the aqueous reaction HF + [Si(OH)(BH3)(SiH3)2]⁻ → [SiF(OH)(BH3)(SiH3)]⁻ + SiH4, undissociated molecules at 1 mol/L in pure water, no explicit solvent; PBE0-D3(BJ)/SMD//B3LYP-D4 (remark: ωB97M-V favors borates' fluorination far too much, to judge by measurements; the continuum hydrates HF too weakly; continuum solvation is poor at so high a charge); Δ_rG(25 °C): -123.8 kJ mol⁻¹
HCl on the clean bixbyite Y2O3(111) surface, coverage 0.52 × 10¹⁴ cm⁻², molecular state; RPBE-D3//r2SCAN+rVV10 (remark: not checked against measurements; at best metastable, as a reacted form is lower in r2SCAN+rVV10); adsorption energy, defined as E(adsorbate/surface) − E(surface) − E(free adsorbate): -0.30 eV
gas-phase dissociative ionization e⁻ + SbMe2(NHMe) → SbMe2⁺ + NHMe + 2 e⁻; CCSD(T)//ωB97X-D3(BJ) (remark: not checked against measurements); thermodynamic threshold (T = 0 K): 10.03 eV
(0001) surface of β-Si3N4 with NH2 and NH coverages of 6.0 and 6.0 nm⁻², C atom (in C7H13HfN2; bonded to 3 H and N; one of 2 alike) of the adsorbed product of the step N-Hf(C5H5)(NMe2)2* + NH3 → N-Hf(C5H5)(NH2)(NMe2)* + HNMe2 (earlier: HfCp(NMe2)3 binds at N-H and loses NMe2 as HNMe2), areal coverage of 0.67 per square nanometer; PBEsol ΔSCF on r2SCAN+rVV10 geometries (remark: not checked against measurements; the product may have lower forms); C 1s binding energy shift vs. C bound to 3 H and N in HfCp(NMe2)3 vapor: -1.07 eV
wurtzite GaN (space group P63mc), O on N's site next to a vacancy of Ga, in its lowest form at each charge; DD-r2SCAN (remark: the spin is unsure; not checked against measurements); acceptor ionization energy (0/-): 1.73 eV; pressure coefficient of ε(0/-1) − E_V: -3 meV/GPa; pressure derivative of the (0/-1) level depth below the conduction-band minimum: 40 meV/GPa
P42/nmc-phase ZrO2 with 3.12% O-site vacancies left uncompensated, coherent with the polar phase's (001) plane at 0% biaxial strain, in its own energetically preferred orientation, Zr32O62 simulation cell; r2SCAN meta-GGA (remark: the same calculation in r2SCAN+rVV10 missed its lab check); one third of the trace of the static dielectric tensor at fixed strain: 57.8; zero-frequency out-of-plane permittivity, strain-clamped, with in-plane fourfold axis: 78.2; smallest principal value of ε_r^S (static): 18.1; median principal value of the static relative permittivity tensor, constant strain: 75.3; highest principal component of the static clamped-strain permittivity: 80.0
H-covered Si(111) with one adatom bound to each topmost Si, etch step (*Si)SiH2Cl + HF(g) + H2O(g) → *SiH + H2O(g) + SiH2ClF(g) (HF breaking the last Si-Si back bond, with H2O as the proton's relay), 1.15 nm² slab model; rev-vdW-DF2//r2SCAN+rVV10 (remark: r2SCAN+rVV10 missed its lab check on barriers); E_act (adsorbed reactants → TS): 1.07 eV; E(TS) − E(separated reactants): 0.38 eV; reverse activation energy relative to the adsorbed products: 1.73 eV; ΔE_overall (maximum of later-state minus earlier-state energy, incl. desorption): 1.07 eV
Cu (space group Fm-3m), Ni-O pair (Ni on Cu's site and interstitial O), separated by 1.87 Å, 4 host atoms adjacent to both, 5 Cu around O, 108-site supercell; PBEsol on rescaled r2SCAN geometries (remark: not checked against measurements); binding energy of the complex (positive if association is favoured): 0.076 eV
CoSi2(111) (bare, Si-Co-Si termination), reaction Hf(NMe2)4 → C8H23HfN4* + H* (by C-H scission; Hf(NMe2)4 = tetrakis(dimethylamido)hafnium), 1.10 nm² slab cell, gas phase at 10 Pa; transition-state theory on optB88-vdW//r2SCAN+rVV10 (remark: r2SCAN+rVV10 missed its lab check on sticking probabilities; with estimated vibrations); Arrhenius activation energy at 250 °C, relative to the adsorbed state: 1.22 eV; log10 of the forward rate constant from the adsorbed state (s⁻¹) at 250 °C: 1.4; log10 of the back-reaction rate constant in s⁻¹ at 250 °C: 9.6; lg of the reactive collision probability at the surface at 250 °C: 0.0
wurtzite GaN alloyed with Sc at 25% of the cation sites, (0001)-oriented film at +3% epitaxial strain, biaxial, one Ga36Sc12N48 special quasirandom structure, uniform switching through the hexagonal layered (h-BN-type) phase; r2SCAN meta-GGA (remark: the same calculation in r2SCAN+rVV10 missed its lab check; real films switch at far lower fields); homogeneous-switching coercive field from the path's steepest slope, forward: 21.1 MV/cm; E_c (intrinsic, max. path slope, backward): 21.0 MV/cm
acid hydrolysis of the Si–O bond in the SiO2 cluster model Si(OH)2F-OSiH3 by aqueous H3O⁺, 1 further explicit water, etchant at 1 mol/L, associative path; ωB97M-V/SMD//B3LYP-D4 (remark: this method missed its lab check; with so few waters the separated reactants lie too high, so the etchant seems too reactive); relative electronic energy of the pre-reactive complex (separated reactants set to zero): -28.6 kJ mol⁻¹; electronic energy of the first saddle point (Si–O bond making with H transfer) relative to the separated-reactant asymptote: 15.8 kJ mol⁻¹; E_el(adduct intermediate) − E_el(separated reactants): 14.0 kJ mol⁻¹; ΔE_el(separated reactants → product complex): -5.9 kJ mol⁻¹
thermal ALD of Ir on Ir(111) from IrF6, then SiH4, doses: 10 Pa for 2 s then 100 Pa for 10 s, with 5 s purges; a mean-field microkinetic model on rev-vdW-DF2 (worse than guessing on published processes) (remark: this model missed its lab check; some by-products' volatility is assumed; no growth of Ir, with solid Si favoured; that may be false, as this functional puts deposition too far uphill; the outcome rests on a by-product's vapour pressure, which is very unsure); net GPC (Ir, 100 °C): 0.00 atoms/nm²
elementary step CH2OH* → CHOH* + H* on Si-terminated MoSi2(10-11) (hexagonal phase); harmonic transition-state theory on r2SCAN+rVV10//rev-vdW-DF2 (remark: the same calculation in rev-vdW-DF2 missed its lab check on barriers; the surface itself rearranges); log10(k_f/s⁻¹) at 200 °C: 3.3; log10(k_f/s⁻¹) at 300 °C: 5.1; log10(k_f/s⁻¹) at 400 °C: 6.4
bare Si0.5Ge0.5(100), with buckled dimers (p(2×2)), one impact of a neutral 50 eV Ar atom, incident at 75° from the normal, on a line that passes 1.98 Å from Ge at the top and 1.95 Å from Si 0.9 Å below the top, slab at 0 K, depths below the host's highest atom, negative above it; r2SCAN molecular dynamics (remark: one trajectory, not a mean); projectile kinetic energy at 26.3 fs: 47.66 eV; projectile kinetic energy at 30.6 fs: 48.66 eV; projectile kinetic energy at 50.2 fs: 45.46 eV; projectile kinetic energy at 69.2 fs: 47.90 eV; projectile kinetic energy at 94.7 fs: 47.78 eV; projectile kinetic energy at 116 fs: 48.83 eV
gaseous pyrrole, C atom (bonded to H and 2 C; one of 2 alike), molecule in vacuo; r2SCAN+rVV10; bond length d(C-H): 1.08 Å; minimum C–C bond length: 1.37 Å; max. C-C bond distance: 1.42 Å
InGaZnO4 (space group P2/m), vacancy of In next to a vacancy of O, with its cations ordered, on the In site with 6 O neighbours at a mean 2.19 Å and the O site with 3 In + 1 Zn neighbours at a mean 2.12 Å, net spin 1 μB at charge +2 and 2 μB at charge +1, in a metastable form at charge +1; DD-r2SCAN (remark: one charge is never the lowest (negative U); such values missed their lab check); energy released on relaxing charge state +2 from the equilibrium geometry of charge state +1 to its own: 1.14 eV; Huang–Rhys S of the final charge state +2 after a vertical transition at the geometry of charge state +1: 53; ħω_eff, charge state q = +2, along the +2/+1 configuration coordinate: 18 meV; ħω_eff, charge state q = +1, along the +2/+1 configuration coordinate: 17 meV; PL FWHM (0 K, hole capture, initial charge +1): 0.45 eV
amorphous InGaZnO_x (In/Ga/Zn molar ratio 3/1/2), Zn atom (bonded to 4 O; 3.82 Å from the defect) at an O vacancy (charge +2; the missing O was bonded to 1 In, 2 Ga and 1 Zn; nearest metals Zn at 2.0 Å, In at 2.1 Å, Ga at 2.2 Å, Ga at 2.3 Å and In at 3.7 Å); r2SCAN meta-GGA (remark: not checked against measurements; a learned potential made the glass; includes a lasting rearrangement of the glass; without the cell's charged background, about 0.2 eV higher per unit of positive charge; with the core hole its sign may differ); Zn 1s binding energy shift in the initial-state approximation, relative to the Zn mean in the pristine film: -0.11 eV; initial-state chemical shift of the Zn 1s XPS binding energy from the same atom's defect-free value: 0.15 eV
gaseous CoMe(CO)3⁺, cation of: tricarbonyl(methyl)cobalt; ωB97M-V//ωB97X-D3(BJ); spin multiplicity of the ground state: 2
am-Ga2O3, O atom (of a hydroxyl; neighbours Ga at 1.95 Å (which has 5 O), Ga at 1.96 Å (5 O); H at 0.975 Å; 0.98 Å from the defect) at interstitial H (charge +1; as a hydroxyl; nearest metals Ga at 2.3 Å, Ga at 2.4 Å, Ga at 2.5 Å, Ga at 2.7 Å and Ga at 3.1 Å); LAK with a full core hole on r2SCAN geometries (remark: such values missed their lab check; a learned potential made the glass); chemical shift of the O K absorption edge onset vs. the same atom with the defect absent: 1.61 eV; centre-of-gravity shift of the O K-edge absorption spectrum with respect to the same atom in the defect-free cell: 1.28 eV
gaseous GaFCl2; PBE0-D3(BJ); Ga-L bond length (L bound through F): 1.725 Å; Ga-L bond length (L bound through Cl): 2.094 Å; IAO net atomic charge on the central gallium atom: 1.10 e; net Bader charge on the Ga center: 1.77 e
GaAs (space group F-43m), Se on As's site at the coherent twin boundary on (111), a rotation twin, charge +1, relative to its site in the bulk on the polar fault's lower-energy side; HSE06 on r2SCAN geometries (VASP) (remark: not checked against measurements; uncertain by about 0.005 eV from the potential step across the fault); relative energy of the site with local hexagonal stacking 1.2 Å from the fault midplane on the cation-face side: -0.022 eV; relative energy of the site in a cubic-stacked layer 2.1 Å from the fault centre towards the anion-terminated face: -0.004 eV
dissociation of adsorbed cyclo[CH2CH2CHCHCH] into adsorbed CpH and H on the Al/Ir-terminated IrAl(110) surface; optB88-vdW//rev-vdW-DF2 (remark: not checked against measurements); reaction energy E_rxn, non-interacting separate adsorbates: -0.51 eV
the gas-phase reaction [Mo(OH)4]2 → 2 Mo(OH)4; a collision-limit estimate on CCSD(T)//PBE0-D3(BJ) (remark: not checked against measurements; a ground state's spin is unsure); log₁₀ of the upper-bound high-pressure-limit rate coefficient in s⁻¹ at 200 °C: -1.0; log₁₀ of the upper-bound high-pressure-limit rate coefficient in s⁻¹ at 300 °C: 2.8; log₁₀ of the upper-bound high-pressure-limit rate coefficient in s⁻¹ at 400 °C: 5.4
amorphous In-Zn mixed oxide with a molar In-to-Zn ratio of 1:1, In atom (bonded to 5 O; 2.75 Å from the defect) at interstitial H (charge +1; as a hydroxyl; nearest metals Zn at 2.5 Å, Zn at 2.5 Å, In at 2.8 Å, In at 2.9 Å and In at 3.1 Å); HSE06 on r2SCAN geometries (remark: such values missed their lab check, which had only other elements; a learned potential made the glass); ¹¹⁵In NQCC (C_Q): -116 MHz
hcp Cd (space group P63/mmc); DFT (PBEsol); lattice parameter along the a axis: 2.957 Å; c lattice constant: 5.541 Å; vs experiment: a = 2.974, c = 5.606 Å (hcp, 298 K)
Zr_ad on free-standing ML 2H-MoS2; r2SCAN+rVV10 (remark: the same atoms are lower as another defect; not checked against measurements); E_form of the neutral defect relative to bulk hcp Zr: 2.98 eV
O at the Σ5 (210)/[001] symmetric tilt GB in body-centred cubic Mo, 1 solute atom per 0.89 nm²; DFT (PBEsol) (remark: only its sign in r2SCAN was checked against measurements); Rice-Wang change in work of separation per solute atom, solute left in its as-cleaved position (negative if embrittling): -1.52 eV
CH3Cl* dissociation into CH3* + Cl* on ScSi(010) (Sc/Si termination, c < a < b setting); harmonic transition-state theory on r2SCAN+rVV10//rev-vdW-DF2 (remark: the same calculation in rev-vdW-DF2 missed its lab check on barriers); log10 of the reactive sticking probability at 300 °C: 0.0
surface decomposition of WO2Cl* to WO2* + Cl* on the Si termination of tetragonal-phase WSi2(112); harmonic transition-state theory on rev-vdW-DF2 (remark: this method missed its lab check on barriers; the surface itself rearranges; the saddle has no imaginary mode on a rigid slab); 300 °C reverse rate constant per site at unit coverages, log10(k/s⁻¹): 8.2
GaP, Ge_P defect, q = -1, without phonon-carrier scattering; PBEsol (partly with r2SCAN force constants) + T-matrix and Boltzmann transport (remark: the same calculation in r2SCAN missed its lab check on dopants that give free carriers; the defect's scattering is probably a little low); defect concentration for a 10% reduction in lattice thermal conductivity at 300 K: 6.9e+18 cm⁻³; defect concentration for a 50% reduction in lattice thermal conductivity at 300 K: 1.4e+20 cm⁻³
Si-rich hydrogenated amorphous silicon nitride (a-SiN:H, 13 at.% H, Si52N56H16 supercell), reaction Si-Si + H2O → Si-OH + H-Si of one molecule with one Si-Si bond, single reaction site chosen for low E_TS, 2.26 Å bond, first shell of attacked Si: 3 N and 1 Si, of leaving Si: 3 N and 1 Si, θ at the leaving atom = 96°, 109° and 122° relative to the bond; r2SCAN+rVV10 (remark: this method missed its lab check on reaction energies; the glass is a bond-switching model); reaction energy ΔE referenced to the isolated molecule and the bare glass, negative if favorable: -1.32 eV
YAl3N4 (space group Cm), C_i defect, ordered compound, μ_i set to the pure elements; HSE06 hybrid DFT (remark: a lower state may be missing; not checked against measurements); defect formation energy E^f for a mid-gap Fermi level: 2.61 eV; equilibrium charge state for a mid-gap Fermi level: 1 e; ΔE_f(q = +4) with the Fermi energy at the VBM: -2.73 eV; ΔE_f(q = +2) with the Fermi energy at the VBM: -1.11 eV; ΔE_f(q = +1) with the Fermi energy at the VBM: 0.74 eV; ΔE_f(q = 0) with the Fermi energy at the VBM: 3.27 eV